Simulation summary

wurtzite AlN in P63mc, tungsten dopant on an aluminum site (WAl), charge +1, spin 1, about C3v symmetry, nucleus: Al with 4 N at 1.87 to 1.90 Å, 3.19 Å from the atom with the most spin, mean of 6 alike
functional: HSE06
quadrupole coupling eQVzz/h of ²⁷Al: 3.75 MHz
field-gradient asymmetry η: 0.83
net spin on the atom (in its Voronoi cell): 0.011 electrons
net s spin on the atom (in its PAW sphere): 0.002 electrons
net p spin on the atom (in its PAW sphere): 0.004 electrons
net d spin on the atom (in its PAW sphere): 0.001 electrons